crystal & space group & case & functional & bulk modulus K [GPa] \\
\hline
RbLiS & P4/nmm & - & PET-OMAD-S (machine-learned potential) & 26 \\
ordered Mg$_{0.5}$Hg$_{0.5}$S & #115 & - & DFT-PBEsol & 59 \\
ordered Sc$_{0.75}$Al$_{0.25}$N & #139 & - & DFT-PBEsol & 219 \\
K$_{4}$ZnP$_{2}$ & R-3m & - & DFT-PBEsol & 18 \\
GaSrSiH & #156 & - & PET-OMAD-S (machine-learned potential) & 52 \\
SnSi3 & P-4m2 & - & DFT-PBEsol & 76 \\
Ni2AgSn & Fm-3m & - & PET-OMat-S (machine-learned potential) & 133 \\
NiAs-type SnPt & - & pressurized to 2 GPa & DFT-PBEsol & 158 \\